compound, system, theory, remark, result
a free-standing (001) film of 6 cation layers cut from polar orthorhombic (Pca21) ZrO2, "polar axis c, 1×2 cell, with 1 × (OH⁻ added on the positive face and H⁺ added on the negative face) per 53 Å² cell", r2SCAN+rVV10, not checked against measurements, change from the bulk in the spacing between cation layers 1 and 2 (counted from the polarization's positive face) -2.3 %; change from the bulk in the spacing between cation layers 2 and 3 (counted from the polarization's positive face) 1.8 %; change from the bulk in the spacing between cation layers 3 and 4 (counted from the polarization's positive face) 0.4 %; change from the bulk in the spacing between cation layers 4 and 5 (counted from the polarization's positive face) 2.1 %; change from the bulk in the spacing between cation layers 5 and 6 (counted from the polarization's positive face) 0.0 %
a free-standing (110) film of 8 cation layers cut from rutile (P42/mnm) SnO2, bare, r2SCAN+rVV10, this method missed its lab check, "change from the bulk in the spacing between cation layers 1 and 2 (counted from the surface, mean of both faces) 1.3 %; change from the bulk in the spacing between cation layers 2 and 3 (counted from the surface, mean of both faces) -0.1 %; change from the bulk in the spacing between cation layers 3 and 4 (counted from the surface, mean of both faces) 0.0 %; change from the bulk in the spacing between cation layers 4 and 5 (counted from the surface, mean of both faces) 0.0 %"
a free-standing (001) film of 6 cation layers cut from tetragonal (P42/nmc) HfO2, "indexed on a 3.6 × 3.6 × 5.2 Å cell, at -1.5% biaxial strain, bare", r2SCAN+rVV10, this method missed its lab check, "change from the bulk in the spacing between cation layers 1 and 2 (counted from the surface, mean of both faces) 1.9 %; change from the bulk in the spacing between cation layers 2 and 3 (counted from the surface, mean of both faces) 1.0 %; change from the bulk in the spacing between cation layers 3 and 4 (counted from the surface, mean of both faces) 0.7 %"
a free-standing (011) film of 8 cation layers cut from polar orthorhombic (Pca21) Hf0.5Zr0.5O2, "polar axis c, Hf and Zr in alternate planes, with 2 × (OH⁻ added on the positive face and H⁺ added on the negative face) per 37 Å² cell", r2SCAN+rVV10, not checked against measurements, change from the bulk in the spacing between cation layers 1 and 2 (counted from the polarization's positive face) -14.3 %; change from the bulk in the spacing between cation layers 2 and 3 (counted from the polarization's positive face) 3.0 %; change from the bulk in the spacing between cation layers 3 and 4 (counted from the polarization's positive face) -4.3 %; change from the bulk in the spacing between cation layers 4 and 5 (counted from the polarization's positive face) -4.3 %; change from the bulk in the spacing between cation layers 5 and 6 (counted from the polarization's positive face) -3.9 %; change from the bulk in the spacing between cation layers 6 and 7 (counted from the polarization's positive face) 0.9 %